Calculated properties

At the optB86b-vdW on r2SCAN geometries level, interstitial V in Nb2N [P-31m] (remark: not checked against measurements; it pushes an atom of N off its site) shows a dissolution energy of V, referenced to bulk V of 5.56 eV.
At the r2SCAN+rVV10 on r2SCAN geometries level, interstitial Ni in amorphous La2O3 (charge +3, Fermi level at mid-gap, mean over cells' lowest sites) (remark: not checked against measurements; a learned potential made the glass; the glass settled further in some cells) shows an E_sol (ref. bulk Ni) of 1.84 eV and an E_sol (ref. free Ni atom) of -3.01 eV.
According to RPBE on r2SCAN geometries, Mn incorporated on the Al sublattice in AlMo3 [No. 223] (rich limits set by the pure elements or spontaneous vacancies, ignoring other compounds) (remark: not checked against measurements) has a defect formation energy of dissolved Mn, Mo-rich chemical potentials, bulk Mn reference of 0.33 eV and a defect formation energy of dissolved Mn, Al-rich chemical potentials, bulk Mn reference of 1.26 eV.
According to PBEsol on r2SCAN geometries, Ir incorporated on the Ta sublattice in Ta4N5 [No. 87] (rich limits set by the pure elements or spontaneous vacancies, ignoring other compounds) (remark: not checked against measurements) has a defect formation energy of dissolved Ir, Ta-rich chemical potentials, bulk Ir reference of 5.93 eV and a defect formation energy of dissolved Ir, N-rich chemical potentials, bulk Ir reference of 3.09 eV.
According to DFT (r2SCAN), K incorporated on the Mo sublattice in Mo2N [No. 141] (remark: not checked against measurements; the host's order may not be its lowest; the perfect host can distort, which makes this less sure; the ideal crystal is unstable in this method) has a dissolution energy of K with elemental bulk K and Mo as reference states of 2.87 eV.
According to DFT (r2SCAN), Y incorporated on the Hf sublattice in HfN [No. 225] (remark: not checked against measurements) has a dissolution energy of Y with elemental bulk Y and Hf as reference states of -0.13 eV.
According to DFT (r2SCAN), B bound to the Al vacancy in AlTiN2 [No. 141] (B next to 3 N, one Ti atom moved from its own site to a site of Al, including the vacancy's formation, B taken from α-rhombohedral B, removed Al referred to the pure element) (remark: not checked against measurements) has a dissolution energy neglecting zero-point vibrations of 2.67 eV.
At the r2SCAN+rVV10 on r2SCAN geometries level, an extra Mo atom in amorphous La2Si2O7 (charge 0, mean over cells' lowest sites) (remark: not checked against measurements; a learned potential made the glass) shows an E_sol (ref. bulk Mo) of 3.74 eV and an E_sol (ref. free Mo atom) of -2.25 eV.
At the DFT (r2SCAN) level, the F interstitial in TiB2 [No. 191] (most stable site, F next to 1 B and 3 Ti, F taken from F2 gas) (remark: not checked against measurements) shows a dissolution energy neglecting zero-point vibrations of 3.72 eV and a ZPE-corrected solution energy of 3.79 eV.
According to DD-PBE0 on r2SCAN geometries, interstitial Ag in amorphous AlN (charge 0, mean over cells' lowest sites) (remark: not checked against measurements; a learned potential made the glass; the glass settled further in some cells; charge or spin leaves the guest in some cells) has an E_sol (ref. free Ag atom) of 0.10 eV.
At the HSE06 on r2SCAN geometries level, one additional Ir atom in an amorphous SiO2 network carrying one OH group per six Si atoms (charge +1, Fermi level at mid-gap, mean over cells' lowest sites) (remark: not checked against measurements; the glass is a bond-switching model; the glass settled further in some cells) shows an E_sol (ref. free Ir atom) of -2.00 eV.
At the DFT (r2SCAN) level, the Al interstitial in HfB2 [No. 191] (remark: not checked against measurements; may not be converged with the cell's size; it pushes an atom of B off its site) shows a dissolution energy of Al, referenced to bulk Al of 9.29 eV.